First-principles data

Q: What does r²SCAN+rVV10 give for polar orthorhombic (Pca21) ZrO2 with Pb on 6.25% of the cation sites and compensating vacancies on 3.12% of the O sites (stress-free, one quasi-random Zr30Pb2O62 cell, uniform polarization reversal with oxygen crossing the cation planes, through Pbcm) (remark: not checked against measurements)?
A: The ΔE_sw (switching barrier) is 115.1 meV per formula unit, the energy of the polarization-reversed state with respect to the starting state, for a fixed dopant arrangement is 0.1 meV per formula unit and the spontaneous polarization P_s (half the switched charge along c) is 62.9 μC cm⁻².

Q: What does HSE06 on r²SCAN+rVV10 geometries give for Pca2₁ ZrO2 with 6.25% Sc on cation sites, compensated by vacancies on 1.56% of O sites ((001)-oriented film at -3% biaxial strain, single Zr30Sc2O63 special quasirandom structure, lowest unconstrained polarization-switching path found for 32 formula units) (remark: not checked against measurements; the path passes a structure below both polar states)?
A: The ΔE_sw (switching barrier) is 25.6 meV per formula unit.

Task: estimate the HSE06 on r²SCAN+rVV10 geometries result for Pca2₁ Hf0.5Zr0.5O2 with 6.25% Sc on cation sites, compensated by vacancies on 1.56% of O sites ((111)-oriented film at +2% biaxial strain, single Hf15Zr15Sc2O63 special quasirandom structure, lowest unconstrained polarization-switching path found for 32 formula units) (remark: not checked against measurements; the path passes a structure below both polar states).
Answer: ΔE_sw (switching barrier) 24.6 meV per formula unit

Q: What does DFT (PBEsol) give for ZrO2 (Pca2₁) doped with Ge at 6.25% of the cation sublattice (Zr30Ge2O64 SQS (one configuration), (111) film strained biaxially by +1%, collective polarization reversal, o-t-o path) (remark: not checked against measurements)?
A: The ΔE_sw (switching barrier) is 21.8 meV per formula unit, the energy of the polarization-reversed state with respect to the starting state, for a fixed dopant arrangement is 14.1 meV per formula unit and the spontaneous polarization P_s (half the switched charge along c) is 42.4 μC cm⁻².

Q: What does DFT-LDA give for wurtzite GaN with 25% Sc on the cation sublattice ((0001) thin film, in-plane biaxial strain 0%, one Ga36Sc12N48 quasirandom supercell, homogeneous ferroelectric switching along the path through the planar h-BN-like configuration) (remark: not checked against measurements)?
A: The ΔE_sw (switching barrier) is 376.6 meV per formula unit and the energy of the polarization-reversed state with respect to the starting state, for a fixed dopant arrangement is 2.0 meV per formula unit.

Q: What does r²SCAN+rVV10 give for Pca2₁ ZrO2 with 3.12% Mg on cation sites, compensated by vacancies on 1.56% of O sites (Zr31MgO63 SQS (one configuration), (001) film strained biaxially by -1%, collective polarization reversal, o-t-o path) (remark: not checked against measurements)?
A: The ΔE_sw (switching barrier) is 32.8 meV per formula unit, the energy of the polarization-reversed state with respect to the starting state, for a fixed dopant arrangement is 8.7 meV per formula unit and the spontaneous polarization P_s (half the switched charge along c) is 52.5 μC cm⁻².

Task: estimate the r2SCAN meta-GGA result for Pca2₁ HfO2 with 6.25% Yb on cation sites, compensated by vacancies on 1.56% of O sites (zero stress, single Hf30Yb2O63 SQS, homogeneous polarization switching via the tetragonal phase) (remark: not checked against measurements; the tetragonal structure is distorted).
Answer: ΔE_sw (switching barrier) 70.2 meV per formula unit, energy of the polarization-reversed state with respect to the starting state, for a fixed dopant arrangement 12.7 meV per formula unit and spontaneous polarization P_s (half the switched charge along c) 47.9 μC cm⁻²

Q: What does DFT (PBEsol) give for polar orthorhombic (Pca21) ZrO2 with Y on 6.25% of the cation sites and compensating vacancies on 1.56% of the O sites ((001) film at +1% biaxial strain, one quasi-random Zr30Y2O63 cell, lowest unconstrained path found for polarization reversal in 32 formula units) (remark: not checked against measurements)?
A: The ΔE_sw (switching barrier) is 18.3 meV per formula unit.

Q: What does HSE06 on r²SCAN+rVV10 geometries give for polar orthorhombic (Pca21) Hf0.5Zr0.5O2 with Sc on 6.25% of the cation sites, compensating vacancies on 1.56% of the O sites and uncompensated vacancies on 3.12% of the O sites (stress-free, one quasi-random Hf15Zr15Sc2O61 cell, lowest unconstrained path found for polarization reversal in 32 formula units) (remark: not checked against measurements; its saddle is one of uniform reversal; a path that begins at a vacancy wasn't tried)?
A: The ΔE_sw (switching barrier) is 42.0 meV per formula unit.

Task: estimate the HSE06 on r²SCAN+rVV10 geometries result for wurtzite GaN with 16.7% Lu on the cation sublattice (zero external stress, single Ga40Lu8N48 SQS cell, concerted ferroelectric switching via layered hexagonal geometry) (remark: not checked against measurements).
Answer: ΔE_sw (switching barrier) 357.8 meV per formula unit

Task: estimate the r²SCAN+rVV10 result for Pca2₁ Hf0.5Zr0.5O2 with 6.25% Al on cation sites, compensated by vacancies on 1.56% of O sites (film orientation (001), biaxial strain -1%, one Hf15Zr15Al2O63 SQS, switching path: uniform, via Pbcm, oxygen through the cation planes) (remark: not checked against measurements).
Answer: ΔE_sw (switching barrier) 135.8 meV per formula unit, energy of the polarization-reversed state with respect to the starting state, for a fixed dopant arrangement 13.5 meV per formula unit and spontaneous polarization P_s (half the switched charge along c) 71.4 μC cm⁻²

Q: What does r²SCAN+rVV10 give for wurtzite AlN with Gd on 33.3% of the cation sites ((0001) film at +1% biaxial strain, one quasi-random Al32Gd16N48 cell, uniform polarization reversal through the layered hexagonal structure) (remark: not checked against measurements)?
A: The ΔE_sw (switching barrier) is 325.3 meV per formula unit and the energy of the polarization-reversed state with respect to the starting state, for a fixed dopant arrangement is 1.7 meV per formula unit.

Task: estimate the DFT (PBEsol) result for Pca2₁ Hf0.5Zr0.5O2 (fully relaxed at zero stress, one Hf16Zr16O64 special quasirandom structure, uniform switching path that exchanges the polar and spacer layers) (remark: not checked against measurements; another path to the same state is lower).
Answer: ΔE_sw (switching barrier) 97.3 meV per formula unit

Q: What does r²SCAN+rVV10 give for ZrO2:(Nb,N) in the polar Pca2₁ phase, 12.5% cation-site Nb and 6.25% anion-site N (no applied stress, one quasirandom Zr28Nb4O60N4 supercell, lowest-energy route found for polarity inversion of 32 f.u., path unconstrained) (remark: not checked against measurements)?
A: The ΔE_sw (switching barrier) is 36.2 meV per formula unit.

Q: What does HSE06 on r²SCAN+rVV10 geometries give for polar orthorhombic (Pca21) ZrO2 with 12.5% Ce on the cation sites, the dopants filling adjacent cation planes in turn, normal to the a axis (mechanically free Zr28Ce4O64 cell, single-domain switching, spacer layers turning polar and polar layers nonpolar) (remark: not checked against measurements)?
A: The ΔE_sw (switching barrier) is 24.3 meV per formula unit.

Q: What does DFT-LDA give for wurtzite Ga0.75Sc0.25N with In on 12.5% of the cation sites (stress-free, one quasi-random Ga30Sc12In6N48 cell, uniform polarization reversal through the layered hexagonal structure) (remark: not checked against measurements)?
A: The ΔE_sw (switching barrier) is 234.8 meV per formula unit, the energy of the polarization-reversed state with respect to the starting state, for a fixed dopant arrangement is 3.8 meV per formula unit and the spontaneous polarization P_s (half the switched charge along c) is 120.7 μC cm⁻².